First-principles data

reaction Ru(CH2CHCH2)(CH2CCH2)(cod)* → Ru(CH2CHCH2)(cod)* + CH2CCH2* on Ru(0001), cod: 1,5-cyclooctadiene by r2SCAN+rVV10//rev-vdW-DF2 (remark: this method puts whole depositions too far uphill; a bond is so stretched that an adsorbate may be little more than its pieces) → reaction energy E_rxn, non-interacting separate adsorbates -0.39 eV